We ran optB86b-vdW on a Sb substitutional on Be (SbBe) in wurtzite-derived beryllium silicon nitride (1 of 8 replaced) (remark: doubtful: the moment doesn't fit the electron count, so bands are partly filled on this k-mesh) and found that its net spin magnetization integrated over the cell is 0.784 μB and its maximum site-projected spin moment is 0.168 μB. When a neutral Sn-on-In antisite in Ni3InSnS2 (R-3m) (28-atom cell) is calculated with DFT-r2SCAN, the mean radial displacement of the defect's first coordination shell (positive outward) is -0.033 Å and the largest host-atom relaxation distance is 0.041 Å. We ran DFT-PBEsol on La2Ni (C2/m) and found that its compression modulus is 35 GPa. We ran HSE12s on the (100) surface of Ga7Al3 (C2/m) (22.2 Å film) and found that its theoretical E_gap is 0.00 eV. When a (100)-oriented surface of CsRbPdS2 (Imm2) (11.0 Å thin film) is calculated with DFT-PBEsol, the CBM depth below vacuum is 2.16 eV. When a (110)-oriented surface of Au5Zn4Ge (P4/mmm) (4.5 Å thin film) is calculated with DFT-r2SCAN, the theoretical E_gap is 0.00 eV. When a neutral Mg-on-Zn antisite (MgZn) in Mg7Zn (P-6m2) (Zn-rich limit, 48-atom supercell) is calculated with DFT-r2SCAN, the formation energy E_f is 0.03 eV. When a (10-10)-oriented surface of YAgAl4Ge2 (R-3m) (3.6 Å thin film) is calculated with DFT (LDA) (remark: doubtful: it includes the strain energy of another functional's geometry), the surface energy is 1.37 J/m^2. We ran DFT-r2SCAN on Lu2NbVO8 (I-4m2) and found that its directional harmonic mean hole mass ⟨1/m_h*⟩⁻¹ is 4.903 m0, its optical transition energy (median) is 8.146 eV and its enthalpy of mixing ΔH_mix from the I41/amd end members LuVO4 and LuNbO4 is 0.923 meV per atom. When Ti4Ni3 (R-3) is calculated with DFT-HSE06, the D(E) averaged from about 0.4 eV below to about 0.4 eV above E_F is 0.721 states/eV per atom. When a (110)-oriented surface of Zn2ZrF8 (C2/m) (11.2 Å thin film) is calculated with vdW-DF3-opt2, the ionization potential (IP) is 8.88 eV. We ran DFT-r2SCAN on Zr2NbSb (P4/mmm) and found that its length of lattice vector a is 3.669 Å, its length of lattice vector c is 6.277 Å, its crystallographic density D_x is 7.802 g/cm3, its average distance from each atom to its closest neighbor is 3.028 Å and its average distance between Zr and its 10 nearest neighbours is 3.054 Å.